{"compound": "Tc2MnSrO6", "space_group": "R3", "method": "r2SCAN+U", "average volume per atom [Å^3/atom]": 11.8}